Simulation summary

W2Mo2Se3Te5 in P3m1, no. 156, tungsten-site vanadium (next to 6 Se), 16.7% V-doped by rev-vdW-DF2 → lattice constant a 3.452 Å, lattice constant c 27.15 Å, mean distance from the doped site to its 6 nearest neighbours 2.529 Å, change in volume per atom -0.683 %